First-principles data

r2SCAN run on LaIr₂PdAl₄ in R-3m finished: Re(ε) at 633 nm = -2.8, imaginary dielectric function ε2(633 nm) = 16
r2SCAN run on Sc₃Ir₇B₂ in Cmmm finished: average volume per atom = 14 A^3/atom
r2SCAN run on Cs₂TlTiOF₅ in I4mm finished: mean Bader charge on cesium atoms = 0.91 e, mean Bader charge on thallium atoms = 0.86 e, mean Bader charge on titanium atoms = 2.39 e, mean Bader charge on oxygen atoms = -1.10 e, mean Bader charge on fluorine atoms = -0.80 e
r2SCAN run on Ta2VMn in P4/mmm finished: abs. cross section per particle volume (small sphere in water, 400–700 nm) = 10 μm²/μm³, abs. cross section per particle volume (small sphere in water, 700–1350 nm) = 5.0 μm²/μm³
HSE06 run on OsO(PO₄) in C2/c finished: calculated energy band gap = 1.9 eV
r2SCAN+rVV10 run on C16H13NO3 in P-1 finished: 2p-projected electron count per N site in the occupied bands = 3.6, centre of gravity of the occupied N 2p states with respect to the top of the valence band = -3.56 eV
r2SCAN run on Nb₁₄WRh in Cmmm finished: average volume per atom = 18 A^3/atom
r2SCAN+rVV10 run on Nb2NiSe5 in Cmcm finished: electric field gradient Vzz at Ni = -3.41 ×10²¹ V/m², Ni quadrupolar asymmetry parameter ηQ = 0.60, absolute value of the nuclear quadrupole coupling constant of nickel = 13.4 MHz, highest zero-field quadrupole resonance frequency of the Ni nuclei = 7.07 MHz, electric field gradient Vzz at Nb = -4.02 ×10²¹ V/m², Nb quadrupolar asymmetry parameter ηQ = 0.53
r2SCAN run on PuWB₃ in P2₁/m finished: mean Bader charge on plutonium atoms = 1.13 e, mean Bader charge on tungsten atoms = 0.91 e, mean Bader charge on boron atoms = -0.68 e
r2SCAN run on PdAl4Si in R-3m finished: average volume per atom = 17 A^3/atom
HSE06 run on Zn2MnSe3 in Cc finished: calculated direct gap Eg^dir = 2.68 eV
r2SCAN run on CsBe₂H₅ in P4₁32 finished: Be–H nearest-neighbor distance = 1.38 angstrom, Cs–H nearest-neighbor distance = 3.00 angstrom